cuprite (Cu2O), (Cl_O–Cl_O) defect complex, charge 0, atom: Cl with 6 Cu at 2.33 to 2.75 Å and 1 O at 2.84 Å, part of the defect by r2SCAN ΔSCF (remark: such values missed their lab check, which had only other elements) => Cl 2p initial-state CLS vs. Cl_O (q = +1) -3.04 eV